DFT results

MgZn₃Se₄ (P-43m, cubic), (100) facet, terminated by half a plane of Zn over 2 Se, from the bulk band edges by DFT-HSE06 → E_vac − E_CBM 3.56 eV
MnTaS4 (P2/m) by r2SCAN+rVV10 → calculated energy band gap of an isolated layer 0.00 eV
Mg₂Si₂As₃P (C2, monoclinic), Eu dopant on a Mg site, at the defect's most favorable μ limit by r2SCAN with HSE06 band edges (remark: further charges may be stable) → defect formation energy with E_F halfway between the VBM and CBM 1.57 eV
ScAl₇N₈ (Cm, monoclinic), N-site vacancy, 2a site at (0.76, 0, 0.65) by DD-RSH-CAM (remark: further charges may be stable) → E(3+/2+) - E_VBM 1.28 eV, E_CBM - E(3+/2+) 4.78 eV, E(2+/+) - E_VBM 1.90 eV, E_CBM - E(2+/+) 4.16 eV, E(+/0) - E_VBM 4.21 eV, E_CBM - E(+/0) 1.85 eV